formula, system, method, remark, E_seg relative to a substitutional site in bulk CuAl2 (negative if bound) [eV]
Mg substituting for Cu at the (101)[010] symmetric tilt grain boundary in θ-CuAl2, "substituting for Cu on the boundary plane, one solute atom per 0.92 nm²", r²SCAN, not checked against measurements; a lower structure of the clean boundary exists, -0.29